Task: estimate the r²SCAN+rVV10 result for CaNaAs (Pnma).
Answer: density 3.17 g/cm³ and cohesive energy 3.17 eV/atom

Task: estimate the DFT (r2SCAN) result for PdBaAs (P63/mmc).
Answer: density 6.73 g/cm³, energy above competing phases -44 meV/atom, cohesive energy 4.07 eV/atom and states at Fermi level 0.61 per eV per atom

Q: What does DFT (r2SCAN) give for SnCaLi2S4 (I-42m)?
A: The electronic permittivity is 4.82, the lowest optical vibration at Γ is 97 cm⁻¹, the highest vibration at Γ, with the longitudinal shift is 453 cm⁻¹ and the mean frequency of the polar vibrations is 141 cm⁻¹.

Task: estimate the DFT (r2SCAN) result for SnCl3 (C2).
Answer: net magnetic moment 0.00 μB per atom

Task: estimate the DFT (r2SCAN) result for InPd2Y2 (P4/mbm).
Answer: spin polarisation of the current, negative for the minority spin 0.0 %, lowest plasma frequency of any direction 3.15 eV, highest plasma frequency of any direction 4.30 eV, resistivity times mean free path 19.5 10⁻¹⁶ Ω m², resistivity times mean free path, along the best axis 14.8 10⁻¹⁶ Ω m² and resistivity times mean free path, along the worst axis 23.1 10⁻¹⁶ Ω m²

Q: What does r²SCAN+rVV10 give for RhSeCl (C2/m)?
A: The volume is 20.7 Å³ per atom.

Task: estimate the r²SCAN+rVV10 result for Al3NaCs2F12 (R-3m).
Answer: lowest optical vibration at Γ 45 cm⁻¹ and highest vibration at Γ, with the longitudinal shift 780 cm⁻¹

Q: What does DFT (r2SCAN) give for TiCrC2 (R-3m)?
A: The volume is 9.4 Å³ per atom.

Task: estimate the anisotropic Eliashberg theory in PBEsol result for Ti4CaCN4 (R-3m).
Answer: superconducting temperature by anisotropic Eliashberg theory 3.4 K

Q: What does DFT-PBEsol give for In4SiP (P-3m1)?
A: The net magnetic moment is 0.00 μB per atom.

Task: estimate the DFT (r2SCAN) result for YPd5Be2 (I4/mmm).
Answer: net magnetic moment 0.00 μB per atom

Q: What does hybrid DFT (HSE06) give for ScLiBr4 (P2/c)?
A: The calculated least direct gap is 4.16 eV.

Task: estimate the r²SCAN+rVV10 result for chromium sulfide bromide (Pmmn).
Answer: density-of-states mass of the electrons 3.46 mₑ, electron mass in the lightest direction 0.23 mₑ, electron mass in the heaviest direction 33.29 mₑ, electrons' distance to the next band at their edge 0.00 eV, density-of-states mass of the holes 0.87 mₑ and hole mass in the lightest direction 0.50 mₑ

Task: estimate the r²SCAN+rVV10 result for palladium selenate (C2/c).
Answer: net magnetic moment 0.00 μB per atom

Q: What does PBEsol, quasi-harmonic to first order give for NiLaPH2 (P63/mmc)?
A: The mean linear thermal expansion from 300 to 1000 K by PBEsol is 13.6 10⁻⁶/K, the mean linear thermal expansion at 300 K by PBEsol is 11.4 10⁻⁶/K, the mean Grüneisen parameter at 300 K by PBEsol is 1.66 and the thermal pressure coefficient at 300 K by PBEsol is 3.60 MPa/K.

Task: estimate the hybrid DFT (HSE06) result for ScRbO2 (P63/mmc).
Answer: static dielectric constant 16.2